Relaxed structures from a DFT study of CO2 adsorbed on Si(111), with one Cl on each top Si atom

They can include metastable forms and reference structures, such as a clean host or a free molecule. Learned potentials proposed many of the starting structures, and made any amorphous part.

A slab (CCl9H9O2Si54), relaxed in r2SCAN+rVV10 with the first 27 atoms held:
75
Lattice="11.531 0 0 -5.7655 9.9862 0 0 0 28" pbc="T T F"
H 1.921 1.11 5
H 5.765 1.11 5
H 9.609 1.11 5
H 0 4.439 5
H 3.843 4.439 5
H 7.687 4.439 5
H -1.922 7.767 5
H 1.921 7.767 5
H 5.765 7.767 5
Si 1.922 1.11 6.495
Si 5.766 1.11 6.495
Si 9.609 1.11 6.495
Si 0 4.438 6.495
Si 3.844 4.438 6.495
Si 7.687 4.438 6.495
Si -1.922 7.767 6.495
Si 1.922 7.767 6.495
Si 5.766 7.767 6.495
Si 0 0 7.28
Si 3.844 0 7.28
Si 7.687 0 7.28
Si -1.922 3.329 7.28
Si 1.922 3.329 7.28
Si 5.766 3.329 7.28
Si -3.844 6.657 7.28
Si 0 6.657 7.28
Si 3.844 6.657 7.28
Si 0 0 9.628
Si 3.844 0 9.629
Si -1.921 3.328 9.628
Si 1.922 3.328 9.629
Si 5.766 3.328 9.629
Si -3.843 6.657 9.628
Si 0.001 6.657 9.629
Si 3.844 6.657 9.629
Si 1.921 9.985 9.628
Si 0.001 2.218 10.416
Si 3.845 2.219 10.416
Si 7.688 2.217 10.414
Si -1.921 5.547 10.414
Si 1.923 5.547 10.416
Si 5.767 5.548 10.415
Si -3.843 8.876 10.415
Si 0 8.875 10.417
Si 3.844 8.876 10.414
Si 0.001 2.218 12.771
Si 3.844 2.219 12.772
Si 7.687 2.215 12.768
Si -1.919 5.548 12.769
Si 1.923 5.546 12.772
Si 5.765 5.546 12.771
Si -3.841 8.876 12.77
Si 0 8.875 12.773
Si 3.842 8.876 12.769
Si 1.923 1.108 13.542
Si 5.766 1.108 13.543
Si 9.611 1.108 13.54
Si 0.002 4.437 13.542
Si 3.845 4.437 13.545
Si 7.69 4.435 13.533
Si -1.922 7.765 13.545
Si 1.922 7.765 13.543
Si 5.766 7.767 13.534
Cl 1.925 1.108 15.604
Cl 5.766 1.107 15.604
Cl 9.61 1.107 15.602
Cl 0.002 4.438 15.604
Cl 3.861 4.445 15.605
Cl 7.699 4.417 15.598
Cl -1.938 7.754 15.604
Cl 1.924 7.764 15.604
Cl 5.757 7.78 15.599
O 5.72 5.518 18.316
C 6.736 6.079 18.319
O -3.779 6.64 18.328

A slab (CCl9H9O2Si54), relaxed in r2SCAN+rVV10 with the first 27 atoms held:
75
Lattice="11.531 0 0 -5.7655 9.9862 0 0 0 28" pbc="T T F"
H 1.921 1.11 5
H 5.765 1.11 5
H 9.609 1.11 5
H 0 4.439 5
H 3.843 4.439 5
H 7.687 4.439 5
H -1.922 7.767 5
H 1.921 7.767 5
H 5.765 7.767 5
Si 1.922 1.11 6.495
Si 5.766 1.11 6.495
Si 9.609 1.11 6.495
Si 0 4.438 6.495
Si 3.844 4.438 6.495
Si 7.687 4.438 6.495
Si -1.922 7.767 6.495
Si 1.922 7.767 6.495
Si 5.766 7.767 6.495
Si 0 0 7.28
Si 3.844 0 7.28
Si 7.687 0 7.28
Si -1.922 3.329 7.28
Si 1.922 3.329 7.28
Si 5.766 3.329 7.28
Si -3.844 6.657 7.28
Si 0 6.657 7.28
Si 3.844 6.657 7.28
Si 0 -0.001 9.629
Si -1.921 3.328 9.628
Si 1.922 3.328 9.628
Si 5.766 3.328 9.628
Si -3.844 6.657 9.629
Si 0 6.658 9.628
Si 3.844 6.657 9.629
Si -1.922 9.985 9.629
Si 1.922 9.985 9.629
Si 0.001 2.218 10.415
Si 3.844 2.218 10.414
Si 7.689 2.218 10.414
Si -1.921 5.548 10.414
Si 1.922 5.548 10.414
Si 5.766 5.546 10.415
Si -3.843 8.875 10.416
Si 0.001 8.877 10.417
Si 3.845 8.876 10.416
Si 0.001 2.218 12.771
Si 3.844 2.216 12.769
Si 7.688 2.216 12.769
Si -1.92 5.548 12.769
Si 1.921 5.549 12.768
Si 5.766 5.548 12.771
Si -3.844 8.875 12.772
Si 0 8.876 12.773
Si 3.845 8.875 12.772
Si 1.923 1.108 13.542
Si 5.767 1.109 13.543
Si 9.61 1.108 13.542
Si 0.001 4.436 13.54
Si 3.843 4.436 13.533
Si 7.69 4.436 13.534
Si -1.921 7.766 13.542
Si 1.923 7.766 13.542
Si 5.766 7.765 13.546
Cl 1.925 1.107 15.603
Cl 5.767 1.128 15.603
Cl 9.61 1.107 15.603
Cl 0.002 4.437 15.602
Cl 3.825 4.438 15.599
Cl 7.708 4.438 15.599
Cl 5.767 7.746 15.605
Cl -1.92 7.767 15.604
Cl 1.924 7.767 15.604
O 5.761 3.195 18.326
C 5.758 4.356 18.324
O 5.754 5.516 18.329

A slab (CCl9H9O2Si54), relaxed in r2SCAN+rVV10 with the first 27 atoms held:
75
Lattice="11.531 0 0 -5.7655 9.9862 0 0 0 28" pbc="T T F"
H 1.921 1.11 5
H 5.765 1.11 5
H 9.609 1.11 5
H 0 4.439 5
H 3.843 4.439 5
H 7.687 4.439 5
H -1.922 7.767 5
H 1.921 7.767 5
H 5.765 7.767 5
Si 1.922 1.11 6.495
Si 5.766 1.11 6.495
Si 9.609 1.11 6.495
Si 0 4.438 6.495
Si 3.844 4.438 6.495
Si 7.687 4.438 6.495
Si -1.922 7.767 6.495
Si 1.922 7.767 6.495
Si 5.766 7.767 6.495
Si 0 0 7.28
Si 3.844 0 7.28
Si 7.687 0 7.28
Si -1.922 3.329 7.28
Si 1.922 3.329 7.28
Si 5.766 3.329 7.28
Si -3.844 6.657 7.28
Si 0 6.657 7.28
Si 3.844 6.657 7.28
Si -0.001 0 9.628
Si 7.687 0 9.628
Si -1.922 3.33 9.628
Si 1.922 3.329 9.629
Si 5.765 3.328 9.629
Si 0 6.657 9.629
Si 3.843 6.657 9.629
Si 7.687 6.656 9.629
Si -1.922 9.985 9.628
Si -0.001 2.219 10.413
Si 3.844 2.217 10.415
Si 7.688 2.219 10.414
Si -1.922 5.548 10.417
Si 1.922 5.547 10.417
Si 5.765 5.547 10.417
Si -3.844 8.875 10.414
Si 0.001 8.876 10.415
Si 3.844 8.876 10.416
Si -0.002 2.22 12.768
Si 3.843 2.22 12.771
Si 7.688 2.22 12.769
Si -1.922 5.548 12.773
Si 1.922 5.547 12.772
Si 5.764 5.546 12.772
Si -3.844 8.873 12.769
Si 0 8.874 12.77
Si 3.843 8.875 12.771
Si 1.919 1.107 13.532
Si 5.766 1.108 13.535
Si 9.609 1.108 13.54
Si 0 4.438 13.543
Si 3.844 4.437 13.546
Si 7.687 4.438 13.543
Si -1.922 7.767 13.544
Si 1.922 7.766 13.543
Si 5.766 7.766 13.542
Cl 1.898 1.11 15.597
Cl 5.782 1.109 15.601
Cl 9.609 1.109 15.602
Cl 0.001 4.438 15.604
Cl 3.844 4.418 15.606
Cl 7.688 4.438 15.604
Cl -1.921 7.786 15.603
Cl 1.922 7.765 15.604
Cl 5.767 7.764 15.604
C 3.805 1.064 18.324
O 3.76 2.223 18.325
O -1.916 9.89 18.329

A slab (CCl9H9O2Si54), relaxed in r2SCAN+rVV10 with the first 27 atoms held:
75
Lattice="11.531 0 0 -5.7655 9.9862 0 0 0 28" pbc="T T F"
H 1.921 1.11 5
H 5.765 1.11 5
H 9.609 1.11 5
H 0 4.439 5
H 3.843 4.439 5
H 7.687 4.439 5
H -1.922 7.767 5
H 1.921 7.767 5
H 5.765 7.767 5
Si 1.922 1.11 6.495
Si 5.766 1.11 6.495
Si 9.609 1.11 6.495
Si 0 4.438 6.495
Si 3.844 4.438 6.495
Si 7.687 4.438 6.495
Si -1.922 7.767 6.495
Si 1.922 7.767 6.495
Si 5.766 7.767 6.495
Si 0 0 7.28
Si 3.844 0 7.28
Si 7.687 0 7.28
Si -1.922 3.329 7.28
Si 1.922 3.329 7.28
Si 5.766 3.329 7.28
Si -3.844 6.657 7.28
Si 0 6.657 7.28
Si 3.844 6.657 7.28
Si 0 0 9.628
Si 3.844 0 9.628
Si 7.688 0 9.628
Si -1.922 3.328 9.628
Si 1.922 3.328 9.629
Si 5.766 3.328 9.629
Si -3.844 6.657 9.628
Si 0 6.657 9.628
Si 3.844 6.657 9.628
Si 0 2.218 10.415
Si 3.844 2.218 10.415
Si 7.688 2.218 10.417
Si -1.921 5.546 10.415
Si 1.922 5.547 10.415
Si 5.766 5.547 10.415
Si -3.843 8.876 10.413
Si 0.001 8.876 10.414
Si 3.844 8.876 10.415
Si 0 2.218 12.77
Si 3.844 2.218 12.771
Si 7.688 2.218 12.773
Si -1.922 5.546 12.77
Si 1.922 5.547 12.771
Si 5.765 5.547 12.771
Si -3.846 8.877 12.768
Si 0 8.876 12.768
Si 3.843 8.876 12.77
Si 1.922 1.108 13.54
Si 5.765 1.108 13.542
Si 9.611 1.108 13.543
Si 0.001 4.437 13.541
Si 3.844 4.437 13.541
Si 7.687 4.437 13.541
Si -1.922 7.766 13.534
Si 1.922 7.766 13.541
Si 5.765 7.766 13.539
Cl 1.915 1.105 15.603
Cl 5.762 1.103 15.604
Cl 9.615 1.105 15.604
Cl 0 4.438 15.603
Cl 3.844 4.437 15.603
Cl 7.688 4.44 15.604
Cl -1.914 7.768 15.597
Cl 1.922 7.766 15.602
Cl 5.768 7.774 15.6
O -4.486 9.137 18.386
C -3.396 8.777 18.556
O -2.307 8.416 18.733
